Computed values

*HCOOH → *CHOH + *O on N(CH$_{3}$)$_{2}$*-precovered Mo(321), 3.6 N(CH$_{3}$)$_{2}$* nm⁻² (lateral cell area: 1.11 nm²) was studied in r2SCAN+rVV10//rev-vdW-DF2 (remark: the same calculation in rev-vdW-DF2 missed its lab check on clean surfaces' barriers; any barrier to entering the layer is left out), where its apparent activation barrier, referenced to the gas-phase reactant equals -1.26 eV. the reaction Rh(cod)(Cp)* → Rh(cyclo[CCHCHCHCH])(cod)* + H* on Rh(211) precovered with 1.1 (Cp) per nm² (1.78 nm² cell, cod: 1,5-cyclooctadiene) was studied in r2SCAN+rVV10//rev-vdW-DF2 (remark: the same calculation in rev-vdW-DF2 missed its lab check on clean surfaces' barriers; the slab's lower magnetic state isn't used), where its apparent activation barrier, referenced to the gas-phase reactant equals -2.90 eV and its transition-state destabilisation relative to the clean surface, both energies referenced to the gas (positive = less stable) equals 0.48 eV. *HCOOH → *HCOO + *H on CH$_{2}$CHCHCH$_{2}$*-precovered Ru(0001), 2.0 CH$_{2}$CHCHCH$_{2}$* nm⁻² (lateral cell area: 1.02 nm²) was studied in r2SCAN+rVV10//rev-vdW-DF2 (remark: the same calculation in rev-vdW-DF2 missed its lab check on clean surfaces' barriers; any barrier to entering the layer is left out), where its apparent activation barrier, referenced to the gas-phase reactant equals -0.87 eV. the reaction CH3OH* → CH2OH* + H* on Ir(111) precovered with 3.9 CO per nm² (1.03 nm² cell) was studied in rev-vdW-DF2 (remark: this method missed its lab check on clean surfaces' barriers; any barrier to entering the layer is left out), where its apparent activation barrier, referenced to the gas-phase reactant equals 0.28 eV.